Si [Fd-3m], ordered Ge-for-Si substitution (1 per 16 Si sites), neutral Si15Ge cell of symmetry F-43m, in shear on (111) along [11-2], other stresses relaxed; r2SCAN; length of the most stretched Si–Ge bond at 0% shear strain: 2.386 Å; length of the most stretched Si–Ge bond at 1.4% shear strain: 2.390 Å; length of the most stretched Si–Ge bond at 3.5% shear strain: 2.395 Å; length of the most stretched Si–Ge bond at 7% shear strain: 2.404 Å; length of the most stretched Si–Ge bond at 10.5% shear strain: 2.411 Å; length of the most stretched Si–Ge bond at 14% shear strain: 2.418 Å